compound; symmetry; functional; polycrystalline longitudinal sound velocity [km/s]; transverse acoustic velocity vT in polycrystalline form [km/s]; θD^el [K]
WMnFeZn; F-43m; MACE-MPA-0 (machine-learned potential); 4.987; 2.363; 336.0